Simulation summary

A neutral vacancy on the Te sublattice (V$_{\mathrm{Te}}$) in a sheet of MoSeTe (36-atom cell) was studied in HSE06@PBE (remark: doubtful), where its valence band maximum below the vacuum level equals 5.6 eV.

Within LAK, TiNiSi$_{4}$ in R-3m is found to have a DOS near E$_{F}$ (about ±0.4 eV) of 0.326 states/eV per atom.

Within PBEsol, the (110) surface of TiGeSi in Fdd2 (4.2 Å film) is found to have a DOS near E$_{F}$ (about ±0.2 eV) of 0.745 states/eV per atom.

Within PBE, Ir$_{2}$GeSi in P2$_{1}$ is found to have a lattice parameter along the a axis of 4.850 Å, a b-axis lattice constant of 4.840 Å, a lattice constant c of 4.857 Å, a ρ of 14.13 g cm⁻³, a mean nearest-neighbour distance of 2.514 Å and a conventional-cell β of 91.14 deg.

A neutral vacancy on the Al sublattice (V$_{\mathrm{Al}}$) in ScAlN$_{2}$ in R3m (28-atom cell) was studied in HSEsol, where its computed energy gap between occupied and unoccupied states equals 1.609 eV, its net spin magnetisation per cell equals 3 μB and its maximum local spin moment equals 0.552 μB.

Within PBEsol, the (11-20) surface of TaGe$_{2}$Sb in R3m (5.5 Å film) is found to have a surface energy per unit area of 0.9 J m⁻².

scandium aluminate in Imma was studied in PBEsol, where its harmonic mean of the directional hole effective masses equals 1.256 m0.

Within SevenNet-l3i5 (machine-learned potential), InGa$_{3}$O$_{6}$ in R3 is found to have a Voigt–Reuss–Hill shear modulus of 73.16 GPa, a Hill-averaged Young's modulus of 193.4 GPa, an elastic constant C$_{11}$ of 316.9 GPa, an elastic constant C$_{12}$ of 154.7 GPa, an elastic constant C$_{13}$ of 106.9 GPa and an elastic constant C$_{33}$ of 272.5 GPa.

The (001) surface of β-gallium oxide in C2/m (22.6 Å film) was studied in PBEsol, where its electron affinity equals 5.7 eV. Experiment gives Ga2O3 (C2/m) an electron affinity of 4 eV (approximate).

Within LDA, the (100) surface of β-Sn in I41/amd (14.8 Å film) is found to have a DOS near E$_{F}$ (about ±0.2 eV) of 0.545 states/eV per atom.

A two-dimensional (2D) nanosheet of InGa$_{5}$Te$_{6}$ in Cm (2 layers) was studied in PBE+D3(BJ), where its mean nearest-neighbour distance equals 2.592 Å, its distance between the outermost atomic planes equals 13.15 Å and its average interlayer spacing equals 7.448 Å.

Within PBE, Hf$_{4}$C$_{3}$N in R-3m is found to have a DOS near E$_{F}$ (about ±0.2 eV) of 0.151 states/eV per atom.